Simulation summary

When an O atom (bonded to 2 Ga and 2 Zn; 3.11 Å from the defect) at interstitial H (charge -1; as a hydroxyl; nearest metals Zn at 2.2 Å, Zn at 2.4 Å, Ga at 2.5 Å, Ga at 3.0 Å and Ga at 3.0 Å) in amorphous Ga-Zn mixed oxide with a molar Ga-to-Zn ratio of 1:1 is calculated with r²SCAN (remark: such values missed their lab check; a learned potential made the glass; metals trap two of the electrons; includes a lasting rearrangement of the glass; the sign means little, as η is near 1), the quadrupole coupling C_Q of ¹⁷O is -2.92 MHz and the field-gradient asymmetry η is 0.90.
When F trapped at a vacancy of Si in WSi2 (I4/mmm) (F next to 1 W and 4 Si) is calculated with r²SCAN, the shortest F-W distance is 2.13 Å, the shortest F-Si distance is 2.47 Å and the distance of F from the nearest ideal Si site (a vacated one) is 0.54 Å.
When the reaction H* + H* → H2(g) (recombinative desorption) at two neighbouring rebonded atoms at a step's foot (Si-H and Ge-H) on otherwise chlorine-terminated Si(001) 2x1 surface with rebonded SB-type steps (4.73 nm² cell) is calculated with r2SCAN+rVV10 (remark: not checked against measurements), the reaction energy (to the separated products) is 2.02 eV, the reaction energy (to the adsorbed products, before desorption) is 1.97 eV and the desorption energy of the gaseous product is 0.05 eV.
When Li/Sc co-substituted wurtzite ZnO with cation-site fractions of 4.17% Li and 4.17% Sc (stress-free, one quasi-random Zn44Li2Sc2O48 cell, uniform polarization reversal through the layered hexagonal structure) is calculated with LDA (remark: the same calculation in r2SCAN+rVV10 missed its lab check; real films switch at far lower fields), the intrinsic coercive field from the path's steepest slope (forward) is 15.3 MV/cm and the intrinsic coercive field from the path's steepest slope (backward) is 14.7 MV/cm.
When the reaction SiHI3* → SiI3* + H* on Si-terminated HfSi(210) (axes b < c < a) is calculated with harmonic transition-state theory on rev-vdW-DF2 (remark: this method missed its lab check on barriers; it probably has a faster way to split; only an estimate, as no saddle converged; further bonds break past the saddle), the log10 of the reaction probability per collision from the gas (300 °C) is 0.0.
We ran HSE06 on a F-on-O substitution adjacent to a Hf-on-Al substitution (F_O–Hf_Al) in theta-Al2O3 (charge -1, spin 1/2, on the O site with 3 Al at a mean 1.83 Å and the Al site with 6 O at a mean 1.93 Å, about C1 symmetry, nucleus: O with 3 Al at 1.79 to 2.03 Å and 1 Hf at 2.19 Å, 2.19 Å from the atom with the most spin) and found that its principal ¹⁷O hyperfine value (smallest in size) is -9.36 MHz, its principal ¹⁷O hyperfine value (middle in size) is -9.95 MHz, its principal ¹⁷O hyperfine value (largest in size) is -30.0 MHz and its core-polarization part of the isotropic ¹⁷O hyperfine coupling is 4.36 MHz.
When a Hf-on-Ga substitution (Hf_Ga) in cubic GaP (charge -1, spin 1, about C3v symmetry, nucleus: Ga with 4 P at 2.34 to 2.37 Å, 3.89 Å from the atom with the most spin, mean of 6 alike) is calculated with DD-PBE0 on HSE06 geometries, the net spin on the atom (in its Voronoi cell) is 0.031 electrons.
We ran HSE06 on r2SCAN geometries on AlP (F-43m) with a substitutional germanium concentration of 1.5×10²¹ cm⁻³ (6.25% of the aluminum sublattice) (periodic array of neutral dopants, at the undoped r2SCAN lattice, no spin-orbit coupling) (remark: this method missed its lab check) and found that its optical effective mass (undoped host with as many electrons in rigid bands) is 0.444 m_e and its unscreened plasma energy (undoped host with as many electrons in rigid bands) is 2.17 eV.
We ran r2SCAN+rVV10 on the reaction La-O + HCl → La-Cl + H-O of one molecule with one La-O bond in amorphous La2Hf2O7 (at one 2.55 Å bond picked as typical, with the attacked La bonded to 8 O, and the leaving O to 2 Hf and 2 La at angles of 95°, 99° and 129° to the bond, in the product) (remark: a learned potential made the glass; other bonds change too; the molecule falls apart with no barrier; the attacked bond doesn't fully break) and found that its Bader charge of the attacked La is 2.11 e, its Bader charge of the leaving O is -1.34 e, its Bader charge of the molecule's Cl is -0.76 e and its Bader charge of the transferred H is 0.59 e.
We ran r2SCAN+rVV10 on Ga-substituted polar orthorhombic Hf0.5Zr0.5O2 with Ga on 12.5% of cation sites and 3.12% of the O sites vacant to compensate it (clamped to the polar phase's (111) plane at 0% biaxial strain, in its own lowest orientation, one quasi-random Hf14Zr14Ga4O62 cell) (remark: not checked against measurements) and found that its energy relative to the polar Pca21 film is -2.2 meV per formula unit.
We ran HSE06 on a Ba-on-Ga substitution (Ba_Ga) in β-Ga2O3 (tetrahedral Ga site, charge -1) (remark: its small supercell probably lowers the symmetry) and found that its on-site force constant of Ba (softest direction) is 12.9 eV/Å², its on-site force constant of Ba (intermediate direction) is 15.9 eV/Å² and its on-site force constant of Ba (stiffest direction) is 17.5 eV/Å².
We ran PBE0-D3(BJ)/SMD//B3LYP-D4 on the aqueous cleavage of the Ga-N bond of [Ga(OH)3-NH2]⁻ (a cluster model of GaN in an alkali) by F⁻ (3 further explicit waters, etchant at 1 mol/L, a path on which the metal first binds the new group) (remark: this method missed its lab check; continuum solvation is poor at so high a charge; includes the metal's uptake of water; the metal may hold too few waters) and found that its Gibbs energy of the first transition state relative to the separated reactants (Ga-F forms, 25 °C) is 52.6 kJ/mol.
When Be migration by the interstitial mechanism in Pd2Si (P-62m) is calculated with PBEsol on r2SCAN geometries (remark: not checked against measurements), the migration barrier (in all three dimensions) is 1.77 eV and the solution energy at the highest saddle (against bulk Be) is 1.68 eV.
We ran RPBE//r2SCAN+rVV10 on the reaction O-Zr(NEtMe)3* + H2 → O-ZrH(NEtMe)2* + HNEtMe (co-reactant's ligand exchange; following O-H* + Zr(NEtMe)4 → O-Zr(NEtMe)3* + HNEtMe; the grafted Zr is bonded to one O and one OH of the surface) on α-cristobalite SiO2(101) surface with 4.9 single silanol groups/nm² (1.63 nm² cell) (remark: r2SCAN+rVV10 missed its lab check on barriers; a barrierless path may exist) and found that its activation barrier (from the adsorbed state) is 1.01 eV, its transition-state energy (relative to the separated reactants) is 1.03 eV, its reverse barrier (from the adsorbed products) is 0.96 eV and its overall barrier (largest rise from any state to a later one, desorption included) is 1.03 eV.
We ran rev-vdW-DF2 on the reaction HI* → H* + I* on Ir(111) precovered with 1.9 (Cp) per nm² (1.61 nm² cell) (remark: this method missed its lab check on clean surfaces' barriers; the layer has a lower arrangement that the search missed; counts from the reactant's rearranged layer; the top may be too high, as its layer is in a higher form than the reactant's; the saddle is mainly another motion than the bond's breaking) and found that its reverse activation barrier from the separately adsorbed products is 2.03 eV.
When a bilayer of ZrSSe (Se-Zr-S from the bottom) on ZrSSe (S-Zr-Se from the bottom) in AbC AcB stacking (sites lettered from the bottom, anions in capitals) is calculated with LDA (remark: not checked against measurements), the valence band maximum relative to the vacuum above is -5.760 eV and the conduction band minimum relative to the vacuum above is -5.398 eV.